Calculated properties

[PBEsol on r²SCAN geometries] β-Si3N4(0001) with 6.0 NH2 and 6.0 NH groups per nm², Cl-substituted at 6.0 NH2 sites per nm², one impact of a neutral 50 eV Ar atom, incident along the surface normal, on a trajectory passing 0.08 Å from the H atom 0.7 Å above the top and 0.49 Å from the N atom 0.1 Å below the top, substrate at 0 K, at the moment of maximum force on the projectile (remark: not checked against measurements; one trajectory, not a mean): potential energy (relative to the slab at rest and the projectile far away) = 17.19 eV
[r²SCAN] fluorinated (-111) surface of monoclinic HfO2 with 18.3 fluorine atoms per square nanometer, one impact of a neutral 75 eV Ar atom, perpendicular incidence, target point 0.1 Å from the highest Hf, line 0.54 Å from F lying 1.8 Å above the top and 0.10 Å from Hf lying at the top, substrate at 0 K, snapshot at the projectile's force maximum (remark: not checked against measurements; one trajectory, not a mean): potential energy (relative to the slab at rest and the projectile far away) = 22.40 eV